DFT results

Formula; Space group; Case; Method; Remark; Result
ZrS3; P21/m; -; r²SCAN+D3(BJ); -; electron effective mass 0.80 m_e
BiTeSe3; P21/m; -; PBEsol; -; formation energy -0.10 eV/atom
CaHfNb2O8; I-4m2; -; MACE-MPA-0 (machine-learned potential); -; formation energy -2.98 eV/atom
Fe6CAs2; P-31m; at 10 gigapascals; HSE06; doubtful: it relaxed to a cell whose proportions differ from the given one's by over 8%; "density of states within about 0.2 eV of the Fermi level 0.359 states/eV per atom; spin polarisation near the Fermi level -56.59 %; largest spin moment on one atom 2.944 μB"